First-principles data

- reactant complex of the gas-phase protolysis Cu(iPr-amd) + CH3CH(CH3)OH → Cu(CH3CH(CH3)O) + HiPr-amd, singlet; HiPr-amd: N,N'-diisopropylacetamidine, iPr-amd: N,N'-diisopropylacetamidinate: ωB97X-D3(BJ) H-N distance (bond that the reaction forms) 1.59 Å, H-N Mayer bond order (bond that the reaction forms) 0.22
- gas-phase adduct of SiH3N(CH3)2 with CH3C(O)OH preceding protonolysis to SiH3OC(CH3)(O) and HN(CH3)2, spin singlet: ωB97X-D3(BJ) H-N distance (bond that the reaction forms) 1.76 Å, H-N Mayer bond order (bond that the reaction forms) 0.11
- activated complex [Ti(N(CH3)2)4·SiH2Cl2]‡ of the gas-phase silylation to Ti(N(CH3)2)3(SiHCl2) + HN(CH3)2, singlet PES, step 1/2: ωB97X-D3(BJ) H-N distance (bond that the reaction forms) 1.33 Å, H-N Mayer bond order (bond that the reaction forms) 0.30
- product complex of the gas-phase silylation Rh(Me-amd)(CO)2 + SiH4 → Rh(SiH3)(CO)2 + HMe-amd, singlet; HMe-amd: N,N'-dimethylacetamidine, Me-amd: N,N'-dimethylacetamidinate: ωB97X-D3(BJ) H-N distance (bond that the reaction forms) 1.02 Å, H-N Mayer bond order (bond that the reaction forms) 0.93